DFT results

PBEsol run on SrMgAg, (100) film, about 8 Å thick (on the ordered crystal's own axes), with Pt for the outermost Ag finished: mean NN distance = 2.787 Å, geometric thickness (center to center of the outermost atoms) = 7.100 Å, nearest-neighbour distance from a substitution site to the rest of the slab = 2.544 Å
r2SCAN run on PtBiSe(0 0 1) slab (space group P213), 6.4-Å-thick slab finished: mean NN distance = 2.561 Å, slab thickness d between the centres of the outermost atoms = 5.452 Å, separation of the closest pair of atoms = 2.438 Å
PBEsol run on TaCu, (101)-oriented slab, parent-cubic {221} orientation, thickness of about 10 Å, with replacement of the outermost copper by nickel finished: mean NN distance = 2.567 Å, geometric thickness (center to center of the outermost atoms) = 9.342 Å, nearest-neighbour distance from a substitution site to the rest of the slab = 2.466 Å
r2SCAN run on YCuSi(11-20) slab (space group P63/mmc), 4.1-Å-thick slab finished: mean NN distance = 2.502 Å, slab thickness d between the centres of the outermost atoms = 2.067 Å, separation of the closest pair of atoms = 2.351 Å
r2SCAN+D3(BJ) run on AgSb2Te4 (space group R-3m), free-standing 2D crystal, 1-layer finished: mean NN distance = 2.963 Å, geometric thickness (center to center of the outermost atoms) = 10.55 Å, cell length a = 4.219 Å
r2SCAN run on Pd3Au3Ga2(10-10) slab (space group P-62m), 12.2-Å-thick slab finished: mean NN distance = 2.620 Å, slab thickness d between the centres of the outermost atoms = 10.70 Å, separation of the closest pair of atoms = 2.498 Å
HSE06 run on In2Ga3P2Sb3(0 1 0) slab (space group Cm), 8.5-Å-thick slab finished: mean NN distance = 2.483 Å, slab thickness d between the centres of the outermost atoms = 7.457 Å, separation of the closest pair of atoms = 2.328 Å
HSE06 run on potassium fluoride (KF) (space group Pm-3m), (1 1 0)-oriented surface, 13.5-Å-thick slab finished: mean NN distance = 2.765 Å, slab thickness d between the centres of the outermost atoms = 11.36 Å, separation of the closest pair of atoms = 2.745 Å
r2SCAN run on AgBGeO4(1 0 0) slab (space group I-4), 4.9-Å-thick slab finished: mean NN distance = 1.630 Å, slab thickness d between the centres of the outermost atoms = 3.699 Å, separation of the closest pair of atoms = 1.436 Å
HSE06 run on AlTiTaO6 (space group P42nm), (100) surface, 4.6 Å film finished: mean NN distance = 1.810 Å, slab thickness d between the centres of the outermost atoms = 4.327 Å, separation of the closest pair of atoms = 1.745 Å
PBEsol run on VFe2Pt3, (110)-oriented slab, t_film ≈ 8 Å, surface ∥ parent {110}_tet, Os replacing the outermost Fe (remark: doubtful) finished: mean NN distance = 2.587 Å, geometric thickness (center to center of the outermost atoms) = 5.870 Å, nearest-neighbour distance from a substitution site to the rest of the slab = 2.540 Å
r2SCAN run on YCoSi(1 0 0) slab (space group P4/nmm), 9.8-Å-thick slab finished: mean NN distance = 2.418 Å, slab thickness d between the centres of the outermost atoms = 8.093 Å, separation of the closest pair of atoms = 2.216 Å
r2SCAN run on Pd2In3(1 0 0) slab (space group P4/mbm), 7.3-Å-thick slab finished: mean NN distance = 2.708 Å, slab thickness d between the centres of the outermost atoms = 5.955 Å, separation of the closest pair of atoms = 2.679 Å
r2SCAN run on Al2BiSbO8 (space group Cmmm), (010) surface, 9.8 Å film finished: mean NN distance = 1.920 Å, slab thickness d between the centres of the outermost atoms = 9.251 Å, separation of the closest pair of atoms = 1.815 Å
r2SCAN run on HfZr4Zn(1 1 0) slab (space group P4/mmm), 8.9-Å-thick slab finished: mean NN distance = 2.942 Å, slab thickness d between the centres of the outermost atoms = 7.035 Å, separation of the closest pair of atoms = 2.846 Å
PBEsol run on Ir2NiGe4, (001) film, about 11 Å thick (on the ordered crystal's own axes), with Ru for the outermost Ir finished: mean NN distance = 2.381 Å, geometric thickness (center to center of the outermost atoms) = 8.752 Å, nearest-neighbour distance from a substitution site to the rest of the slab = 2.432 Å